Calculated properties

La3Al2Si2 [Immm] was studied in r2SCAN, where its avg. Bader charge (La) equals 1.25 e, its avg. Bader charge (Al) equals 0.33 e and its avg. Bader charge (Si) equals -2.21 e.

Within r2SCAN, Ba4AgAu3 [Pm] is found to have an avg. Bader charge (Ba) of 1.17 e, an avg. Bader charge (Ag) of -0.93 e and an avg. Bader charge (Au) of -1.25 e.